{"compound": "In on the P site near the interface of Al2O3 on In-terminated InP(001)", "system": "7.8 Å into the InP from interface 2, the lower cation-terminated (001) face of InP against Al2O3, at a site bonded to 4 In", "method": "TASK", "remark": "one site in one model; includes a wider rearrangement of the stack; its depth differs with its charge; the same calculation in HSE06 missed its lab check", "effective correlation energy U (charge +3) [eV]": -0.21}